Simulation summary

SrCaTi2O6 (I-42m), (100) surface, 10.8 Å film
functional: DFT (PBE)
remark: doubtful: it includes the strain energy of another functional's geometry
E$_{surf}$: 0.87 J/m2

InGaNSb (R3m), (11-20) surface, 5.8 Å film
functional: vdW-DF-C09
remark: doubtful: it includes the strain energy of another functional's geometry
E$_{surf}$: 0.64 J/m2

Sr3AlN3 (P63/m), (0001) surface, 10.7 Å film
functional: DFT (PBEsol)
E$_{surf}$: 0.58 J/m2

MoP (P-6m2), (11-20) surface, 6.5 Å film
functional: DFT (PBE)
E$_{surf}$: 2.30 J/m2

FeB-type HfSi (Pnma), (100) surface, 13.7 Å film
functional: PET-OMat-S (machine-learned potential)
E$_{surf}$: 2.29 J/m2

Pt2GeSi (Pmma), (100) surface, 9.8 Å film
functional: DFT (PBEsol)
E$_{surf}$: 0.79 J/m2

Al$_6$Ni (R$\bar{3}$m), (11$\bar{2}$0) face, 7.0 Å thick
functional: r2SCAN meta-GGA
remark: doubtful: it includes the strain energy of another functional's geometry
E$_{surf}$: 1.23 J/m2

ZnTe (F$\bar{4}$3m), (110) face, 10.7 Å thick
functional: PET-MAD-S 1.6 (machine-learned potential)
E$_{surf}$: 0.35 J/m2
measured: surface energy = 0.56 J/m² ((110) face, fracture energy, fracture experiments)